Calculated properties

β-Si3N4(0001) with 6.0 NH2 and 6.0 NH per nm², band of the antisymmetric N-H stretch of hydrogen-bonded NH2 bonded to N (mixed with the N-H stretch of NH bonded to Mo and N; one mode per cell) at the reacting site after the step N-MoF5* + N2H4 → N-MoF4(NHNH2)* + HF (earlier: MoF6 binds at N-H and loses F as HF; one surface proton had also moved), 1.5 nm² cell; GGA-PBEsol (remark: the product may have lower forms); avg. bond length (stretching bonds): 1.028 Å